Computed values

crystal; symmetry; system; theory; remark; result
Pb2Si6C5Ge3; P3m1; -; PET-OMAD-S (machine-learned potential); doubtful: it includes the strain energy of another functional's geometry; formation energy 0.4 eV per atom
LuLaMgO4; I4mm; pressurized to 9 GPa; r²SCAN; doubtful; harmonic mean of the directional hole effective masses 2.355 m₀